DFT results

According to r2SCAN+rVV10, MgMnGa4Se8 (C2) has an elastic stiffness C44 of 33.4 GPa, an elastic stiffness C55 of 15.7 GPa, an elastic stiffness C66 of 33.4 GPa, an elastic stiffness C15 of -1.7 GPa, an elastic stiffness C25 of 0.0 GPa and an elastic stiffness C35 of 1.7 GPa. According to r2SCAN+rVV10, CsDyTe3Zn (Cmcm, No. 63) has an elastic stiffness C44 of 7.8 GPa, an elastic stiffness C55 of 18.4 GPa and an elastic stiffness C66 of 15.7 GPa.